First-principles data

compound & symmetry & system & functional & remark & result \\
\hline
(101) surface of α-cristobalite SiO2 with a single-silanol density of 4.9 nm⁻² & - & etch step (*NH)Si(CH3)3 + H2O(g) → *NH2 + Si(CH3)3(OH)(g) (H2O breaking the last Si-N back bond), simulation cell of 1.63 nm² & RPBE//r²SCAN+rVV10 & r2SCAN+rVV10 missed its lab check on barriers; a lower path may exist & energy barrier from the adsorbed reactants to the transition state 1.30 eV; ΔE‡ measured from the separated reactants 1.08 eV; E_a,rev (from adsorbed products) 1.42 eV \\
reaction Al(dmap)(CH3)2* → Al(CH3)2* + dmap* on Al/Cu-terminated η2-CuAl(001) (axes b < c < a) & - & dmap: 1-dimethylamino-2-propoxide & optB88-vdW//rev-vdW-DF2 & the same calculation in rev-vdW-DF2 missed its lab check; the barrier may be too low, as DFT didn't follow the whole path & barrier height from the adsorbed reactant to the transition state 0.99 eV; transition-state energy relative to the gas-phase reactant -1.00 eV \\
O-site Cl in amorphous Ga-Zn mixed oxide ([Ga]:[Zn] = 5:1) & - & at the oxygen site whose three bonds to gallium measured 1.84, 1.92 and 1.96 Å before defect formation & HSE06 (relaxed in HSE06) & a learned potential made the glass; not checked against measurements; one site in one model & Fermi level, counted upwards from the conduction band minimum, at which the ion takes two electrons and parts into a neutral O vacancy and a distant ion (charge +1) 0.14 eV \\
polar o-HfO2 with 6.25% of the cations replaced by Y and 1.56% of the O sites left vacant as compensation & - & on a (001) polar-phase template at +2% epitaxial strain, in its own energetically favored orientation, one Hf30Y2O63 quasirandom configuration & r2SCAN & not checked against measurements & theoretical energy band gap (counting any defect levels) 4.0 eV \\
Ni2Si & Pnma & free-standing 0.74 nm thick (010) film, 4 atomic layers, 300 K, current along [001] & RPBE on rescaled r²SCAN geometries & not checked against measurements & Sharvin conductance per unit width with E_F shifted by -0.2 eV 4.90 G₀/nm; Sharvin conductance per unit width with E_F shifted by -0.1 eV 4.64 G₀/nm; Sharvin conductance per unit width with E_F shifted by +0.1 eV 6.77 G₀/nm; Sharvin conductance per unit width with E_F shifted by +0.2 eV 6.77 G₀/nm \\
Mo2C & Pbcn & dissolved Ir, rich limits set by the pure elements or spontaneous vacancies, ignoring other compounds & optB86b-vdW on r²SCAN geometries & not checked against measurements; a lower, disordered structure isn't counted; this route is in doubt & equilibrium interstitial diffusion activation energy Q in the Mo-rich limit, measured from its lowest-energy site 4.97 eV; equilibrium interstitial diffusion activation energy Q in the C-rich limit, measured from its lowest-energy site 5.25 eV \\
amorphous indium gallium zinc oxide with an atomic ratio of In:Ga:Zn = 3:1:1 & - & In atom (bonded to 5 O; 3.74 Å from the defect) at interstitial H (charge -1; as a hydroxyl; nearest metals Zn at 2.6 Å, In at 2.9 Å, In at 2.9 Å, Ga at 3.0 Å and In at 3.1 Å) & LAK on r²SCAN geometries & such values missed their lab check, which had only other elements; a learned potential made the glass; it may ionize in a larger cell; metals trap two of the electrons, and in HSE06 such forms are almost never as stable as charge +1; the sign means little, as η is near 1 & ¹¹⁵In quadrupolar coupling constant C_Q -215 MHz \\
polar o-Hf0.5Zr0.5O2 with 3.12% of the cations replaced by Ba and 1.56% of the O sites left vacant as compensation & - & (001) layer under equibiaxial strain of +2%, one Zr16Hf15BaO63 special quasi-random cell, domain-wall-free switching through Pbcm with oxygen displaced across the cation layers & r²SCAN+rVV10 & - & transition-state cell volume normalized per cation site 33.73 Å3; theoretical energy band gap (at the transition state) 3.6 eV \\
TiN & Fm-3m & freestanding 1.84-nm-diameter nanowire oriented along the [110] direction, 84 atoms per unit cell, composition Ti42N42 & PBEsol on rescaled r²SCAN geometries & - & electronic density of states at the Fermi energy, N(E_F) 0.419 states/(eV atom) \\
4H-SiC & - & Al–Sc defect pair (AlSi–ScSi), 4H polytype, charge -1, spin 1/2, on the hexagonal site of Si and the quasi-cubic site of Si, about Cs symmetry, nucleus: C with 2 Si at 1.83 Å, 1 Al at 1.99 Å and 1 Sc at 2.14 Å, with the most spin & PBEsol on HSE06 geometries & - & carbon-13 contact hyperfine coupling 37.1 MHz; b(¹³C) (where A∥ = a + 2b) 40.8 MHz; spin density integrated over the atom's Voronoi cell 0.437 electrons \\
hydroxylated rutile SnO2(110), with 4.7 terminal OH and 4.7 bridging OH per nm², after replacing 9.3 OH per nm² by Br & - & 1.29 nm² cell & r²SCAN+rVV10 & from a provisional projection; sensitive to the slab's thickness & back-bond strength as mean ICOHP before modification, Sn–O bonds that stay intact at surface Sn bonding to 1 added Br -4.54 eV; mean ICOHP per intact Sn–O back bond in the modified surface, surface Sn carrying 1 added Br -4.40 eV \\
Ge(100)-(2×1), with one OH and one H on each dimer, and every OH on the same side of the row & - & N atom (in C6H18N3Zr; bonded to 2 C and Zr; one of 3 alike) of the adsorbed product of the step O-H* + Zr(NMe2)4 → O-Zr(NMe2)3* + HNMe2, coverage 0.78 per nm² & PBEsol ΔSCF on r²SCAN+rVV10 geometries & its lab check passed, but had no case like this; the product may have lower forms & N 1s binding energy (referenced to the vacuum level of the adsorbate-free surface, calibrated to one measured line) 402.71 eV \\